{"compound": "Ba2Mg12Sn7", "space_group": "P-3", "system": "(10-10) surface, ending in Mg over MgSn and, on the other side, ending in Mg over Sn and Ba", "method": "r2SCAN", "surface energy γ̄ (mean of top and bottom surfaces) [J m⁻²]": 0.61, "mean direction-averaged surface stress (tensile positive) [N/m]": 0.4}
{"compound": "Sr3Cu2Ga4", "space_group": "C2/m, No. 12", "system": "(001) surface, top layer Ga, then Sr and, on the other side, top layer Cu, then Sr", "method": "r2SCAN", "surface energy γ̄ (mean of top and bottom surfaces) [J m⁻²]": 0.72, "mean direction-averaged surface stress (tensile positive) [N/m]": -0.1}
{"compound": "HoCuPb", "space_group": "P6_3mc, No. 186", "system": "(10-12) surface, top layer half a plane of Cu, then Pb", "method": "r2SCAN", "surface energy γ̄ (mean of top and bottom surfaces) [J m⁻²]": 1.17, "mean direction-averaged surface stress (tensile positive) [N/m]": 0.9}
{"compound": "Zr5Ni4Al", "space_group": "P4/m, No. 83", "system": "(100) surface, top layer Zr, then Ni and, on the other side, top layer Ni, then Zr", "method": "r2SCAN", "surface energy γ̄ (mean of top and bottom surfaces) [J m⁻²]": 2.13, "mean direction-averaged surface stress (tensile positive) [N/m]": 1.7}
{"compound": "L21 Co2CrAl", "system": "(111) surface, top layer Cr, then Co and, on the other side, top layer Co, then Al", "method": "r2SCAN", "surface energy γ̄ (mean of top and bottom surfaces) [J m⁻²]": 2.84, "mean direction-averaged surface stress (tensile positive) [N/m]": -1.1}
{"compound": "ordered Mg0.5Zn0.5Se", "space_group": "P-4m2, No. 115", "system": "(100) surface, top layer MgSe, then ZnSe and, on the other side, top layer ZnSe, then MgSe", "method": "r²SCAN+rVV10", "surface energy γ̄ (mean of top and bottom surfaces) [J m⁻²]": 0.58, "mean direction-averaged surface stress (tensile positive) [N/m]": 0.3}
{"compound": "HoCd", "space_group": "Pm-3m, No. 221", "system": "(111) surface, top layer Ho, then Cd and, on the other side, top layer Cd, then Ho", "method": "r2SCAN", "surface energy γ̄ (mean of top and bottom surfaces) [J m⁻²]": 1.25, "mean direction-averaged surface stress (tensile positive) [N/m]": 0.8}
{"compound": "La2Al3Ge4", "space_group": "Cmce, No. 64", "system": "(001) surface, top layer Al, then Ge and, on the other side, top layer Ge, then La", "method": "r2SCAN", "surface energy γ̄ (mean of top and bottom surfaces) [J m⁻²]": 0.87, "mean direction-averaged surface stress (tensile positive) [N/m]": 1.5}
{"compound": "GdB6 (gadolinium hexaboride)", "space_group": "Pm-3m, No. 221", "system": "(100) surface, top layer Gd, then B and, on the other side, top layer B, then 4 B", "method": "r2SCAN", "surface energy γ̄ (mean of top and bottom surfaces) [J m⁻²]": 2.55, "mean direction-averaged surface stress (tensile positive) [N/m]": -1.3}
{"compound": "Ni3PdSi4", "space_group": "P21/m", "system": "(100) surface, ending in half a plane of Si over Si and Si and, on the other side, ending in half a plane of Si over Si, Ni2Pd2, Si, Si and 2 Si", "method": "r2SCAN", "surface energy γ̄ (mean of top and bottom surfaces) [J m⁻²]": 2.07, "mean direction-averaged surface stress (tensile positive) [N/m]": 2.1}
{"compound": "Ti5Si4", "space_group": "P4_12_12, No. 92", "system": "(001) surface, top layer Ti, then Ti and Si and, on the other side, top layer Ti, then Si", "method": "r2SCAN", "surface energy γ̄ (mean of top and bottom surfaces) [J m⁻²]": 2.31, "mean direction-averaged surface stress (tensile positive) [N/m]": 1.3}
{"compound": "6H-barium ruthenate", "system": "(10-11) surface, top layer BaO, then Ru and, on the other side, top layer Ba2O6, then Ru", "method": "r2SCAN", "surface energy γ̄ (mean of top and bottom surfaces) [J m⁻²]": 1.02, "mean direction-averaged surface stress (tensile positive) [N/m]": 0.4}
{"compound": "CsCl-type ScMg", "system": "(111) surface, top layer Mg, then Sc and, on the other side, top layer Sc, then Mg", "method": "r2SCAN", "surface energy γ̄ (mean of top and bottom surfaces) [J m⁻²]": 1.35, "mean direction-averaged surface stress (tensile positive) [N/m]": 0.3}
{"compound": "CuHg2BSe4", "space_group": "I-4, No. 82", "system": "(110) surface, top layer Se, then CuHg and, on the other side, top layer Se, then HgB", "method": "r2SCAN", "surface energy γ̄ (mean of top and bottom surfaces) [J m⁻²]": 0.28, "mean direction-averaged surface stress (tensile positive) [N/m]": 0.4}
{"compound": "GdCu2O4", "space_group": "C2/c", "system": "(111) surface, ending in Cu over O and, on the other side, ending in O over O and GdO", "method": "r2SCAN", "surface energy γ̄ (mean of top and bottom surfaces) [J m⁻²]": 1.28, "energy of occupied surface states above the valence band maximum [eV]": 0.28, "mean direction-averaged surface stress (tensile positive) [N/m]": 1.1}
{"compound": "VWP4", "space_group": "Cm", "system": "(20-1) surface, ending in P over P and V and, on the other side, ending in P over P and W", "method": "r2SCAN", "surface energy γ̄ (mean of top and bottom surfaces) [J m⁻²]": 1.30, "mean direction-averaged surface stress (tensile positive) [N/m]": 2.5}